First-principles data

| Compound | Case | Functional | Remark | Shortest distance across the site, Si-Si (charge state 0) [Å] |
|---|---|---|---|---|
| ordinary near-interfacial Si-Si bond in atomistic model 2 of SiO$_2$ on a Si(110) substrate | Si side of interface 2, 1.9 Å in, 1×O + 3×Si bonding | HSE06 | one site in one model | 2.33 |